{"compound": "Ti2MnFe", "space_group": "P4/mmm", "method": "DFT-PBE", "longitudinal sound velocity vl (polycrystalline) [km/s]": 6.684, "S-wave velocity of the polycrystalline material [km/s]": 3.578, "elastic Debye temperature θD [K]": 504.8}
{"compound": "In2AsSb", "space_group": "P-4m2", "method": "revPBE", "remark": "doubtful: the k-mesh, or the interpolation on it, may be too coarse", "longitudinal sound velocity vl (polycrystalline) [km/s]": 3.529, "S-wave velocity of the polycrystalline material [km/s]": 1.951, "elastic Debye temperature θD [K]": 200.1}
{"compound": "Cu", "method": "DFT-PBEsol", "remark": "doubtful", "longitudinal sound velocity vl (polycrystalline) [km/s]": 5.226, "S-wave velocity of the polycrystalline material [km/s]": 2.565, "elastic Debye temperature θD [K]": 382.6, "measured": "longitudinal speed of sound 5.01 km/s (298 K), transverse speed of sound 2260 m/s (mean value), Debye temperature 315 K (fcc)"}
{"compound": "cubic CsCdCl₃", "method": "PET-OMat-S (machine-learned potential)", "longitudinal sound velocity vl (polycrystalline) [km/s]": 3.527, "S-wave velocity of the polycrystalline material [km/s]": 1.923, "elastic Debye temperature θD [K]": 204.8}
{"compound": "fcc Ir", "space_group": "Fm-3m", "method": "GFN1-xTB (tight binding)", "longitudinal sound velocity vl (polycrystalline) [km/s]": 4.129, "S-wave velocity of the polycrystalline material [km/s]": 2.277, "elastic Debye temperature θD [K]": 304.7, "measured": "longitudinal speed of sound 5.444 km/s (298 K, quasi-isotropic), transverse speed of sound 3050 m/s (fcc), Debye temperature 425 K (A1)"}
{"compound": "WNiAl₂", "space_group": "Fm-3m", "method": "MACE-MPA-0 (machine-learned potential)", "longitudinal sound velocity vl (polycrystalline) [km/s]": 5.125, "S-wave velocity of the polycrystalline material [km/s]": 2.120, "elastic Debye temperature θD [K]": 300.1}
{"compound": "L21 VFe₂Al", "method": "DFT-PBEsol", "longitudinal sound velocity vl (polycrystalline) [km/s]": 7.887, "S-wave velocity of the polycrystalline material [km/s]": 4.595, "elastic Debye temperature θD [K]": 678.0}
{"compound": "half-Heusler ScAuSn", "method": "DFT-PBEsol", "longitudinal sound velocity vl (polycrystalline) [km/s]": 4.301, "S-wave velocity of the polycrystalline material [km/s]": 2.331, "elastic Debye temperature θD [K]": 276.2}